[LDA] La2YNi (Pnma), (001) surface, 9.4 Å film (remark: doubtful: it includes the strain energy of another functional's geometry): surface energy = 1.01 J/m2
[SevenNet-0 (machine-learned potential)] In2AlN2As (Imm2), (100)-oriented surface, 5.5 Å thin film: surface energy = 0.64 J/m2
[SevenNet-0 (machine-learned potential)] TiTaMoCo (F-43m), (110)-oriented surface, 4.3 Å thin film: surface energy = 2.08 J/m2
[WC] rock salt zirconium mononitride (Fm-3m), (001)-oriented surface, 20.5 Å thin film (remark: doubtful: it includes the strain energy of another functional's geometry): surface energy = 1.64 J/m2
[vdW-DF-C09] CaHfIr (P4/nmm), (100)-oriented surface, 4.5 Å thin film (remark: doubtful: it includes the strain energy of another functional's geometry): surface energy = 1.44 J/m2
[LAK] CaCl2-type platinum(IV) oxide, (001)-oriented surface, 7.9 Å thin film (remark: doubtful: it includes the strain energy of another functional's geometry): surface energy = 2.57 J/m2
[HSE06] ZrCuSn (P63mc), (11-20)-oriented surface, 4.4 Å thin film (remark: doubtful: it includes the strain energy of another functional's geometry): surface energy = 1.34 J/m2
[PET-OMat-S (machine-learned potential)] CuMoO4-III (P-1), (010) surface, 4.8 Å film (remark: not the ground state): surface energy = 0.26 J/m2
[PBEsol] ZnSnBi2 (I-42d), (110)-oriented surface, 6.9 Å thin film: surface energy = 0.40 J/m2
[HSE06] WMo8 (I4/mmm), (100) surface, 9.4 Å film (remark: doubtful: it includes the strain energy of another functional's geometry): surface energy = 3.68 J/m2
[CHGNet 0.3.0 (machine-learned potential)] VAlF5 (Immm), (001) surface, 3.8 Å film: surface energy = 0.94 J/m2
[PBEsol] Ca2GaSi (Amm2), (010) surface, 8.8 Å film: surface energy = 1.00 J/m2